Calculated properties

wolframite-type zinc tungstate, +2% uniaxial strain along [010] / MACE-MPA-0+D3(BJ) (machine-learned potential) (remark: without LO-TO splitting) / top optical phonon: 852 cm-1; vs expt.: unstrained ZnWO4 (wolframite, P2/c): highest zone-centre phonon 906.9 cm⁻¹ (298 K, highest Raman-active mode, Ag; infrared modes not listed, Raman spectroscopy)
Ni₃Ba₂S₅ in Cmmm, orthorhombic / PBEsol / net moment: 0.08 μB/atom
L12-ordered Pt₃Co, +1.2% shear strain between [110] and [001] / PBEsol (remark: without LO-TO splitting) / top optical phonon: 206 cm-1
Mg3HgRhNi in C2 / PET-OMat-S (machine-learned potential) / volume: 18.3 Å³/atom